First-principles data

Q: What does rev-vdW-DF2//r²SCAN+rVV10 give for the reaction Ru(tmm)(CO)3 → RuC6H6O2* + CO* (Ru(tmm)(CO)3 = tricarbonyl(trimethylenemethane)ruthenium) at a full inhibitor layer of aniline (bound by aniline → C6H6N* + ½ H2; 3.9 per nm²) on Mo(110) with a (2×1) overlayer of 0.5 ML O in threefold hollow sites (1.82 nm² supercell) (remark: not checked against measurements; the inhibitors move aside, over an unknown barrier)?
A: The reaction energy to the adsorbed products, relative to the separated reactants is 1.72 eV.

Task: estimate the transition-state theory on rev-vdW-DF2//r²SCAN+rVV10 result for diethylzinc adsorbed on a full inhibitor layer of (dimethylamino)trimethylsilane (bound by SiMe3(NMe2) + H* → SiC3H9* + C2H7N; 2.5 per nm²), less one molecule per cell, on amorphous HfO$_2$ film surface with an areal OH density of 6.7/nm² (1.19 nm² supercell) (remark: not checked against measurements; one patch of a glass that a learned potential made; with estimated vibrations).
Answer: Arrhenius activation energy for molecular desorption (250 °C) 0.72 eV, lg(k$_{des}$/s⁻¹), molecular desorption, T = 150 °C 9.4, lg(k$_{des}$/s⁻¹), molecular desorption, T = 250 °C 11.1 and lg(k$_{des}$/s⁻¹), molecular desorption, T = 350 °C 12.2